r2SCAN+rVV10 run on BaNa4Te2 in Pm finished: theoretical density = 3.09 g/cm³, ΔE vs. competing phases = 50 meV/atom, cohesive energy Ec = 2.71 eV/atom, electronic density of states at the Fermi level N(EF) = 0.14 per eV per atom